| Formula | Symmetry | System | Method | Result |
|---|---|---|---|---|
| ZnTa3S6 | P63/mcm | - | DFT (PBEsol) | formation energy -1.10 eV/atom |
| SrZr2CN2 | R-3m | (10-17) surface | r2SCAN meta-GGA | surface energy per unit area 1.55 J m-2 |